Simulation summary

| crystal | space group | theory | density of states within about 0.2 eV of the Fermi energy [states/eV per atom] | average v_F [10⁵ m/s] | spin polarization P close to the Fermi level [%] | largest local magnetic moment (spin contribution) [μB] |
|---|---|---|---|---|---|---|
| MnNiGeSn | F-43m | AM05 | 0.962 | 3.368 | -28.94 | 3.504 |